Simulation summary

Crystal  System  Theory  Remark  Result
protonolysis reaction Hf(OH)3Cl(g) + H2O(g) → Hf(OH)4(g) + HCl(g)  -  PBE0-D3(BJ)//ωB97X-D3(BJ)  the same calculation in ωB97M-V missed its lab check on transition metals' reaction enthalpies  reaction enthalpy at 298 K 44.3 kJ/mol
gas-phase reaction Mo(N(CH3)2)4 + cyclo[NHSiH2NHSiH2] → Mo(cyclo[NSiH2NHSiH2])(N(CH3)2)3 + HN(CH3)2  second reactant: a molecular model of a silazane ring of two Si; surface modeled: silicon nitride  ωB97M-V//ωB97X-D3(BJ)  not checked against measurements; a structure keeps a stray imaginary mode  reaction enthalpy at 298 K -1.2 kJ/mol; Gibbs energy of reaction at 100 °C and 1 bar -7.3 kJ/mol; Gibbs energy of reaction at 200 °C and 1 bar -8.4 kJ/mol; Gibbs energy of reaction at 300 °C and 1 bar -9.3 kJ/mol; Gibbs energy of reaction at 400 °C and 1 bar -10.1 kJ/mol